When a neutral Va_Te center (next to 3 Sb) in ScGe2SbTe5 (P3m1) (vs. pure elements, 36 atoms/cell) is calculated with rev-vdW-DF2 (remark: doubtful), the energy of formation is 1.70 eV.